{"compound": "Te", "system": "(10-11) film, about 15 Å thick, with Se for the outermost Te", "method": "GGA-PBEsol", "calculated bandgap [eV]": 0.00}